Formula, Symmetry, Theory, Theoretical band gap [eV]
HfZr3Au2, P4mm, r²SCAN, 0.00
Fe3Ni3P2, C2, HSE, 0.00
Gd4Al4O11, Pm, HSE, 2.41
LiCu3MnS4, P-43m, r²SCAN, 0.00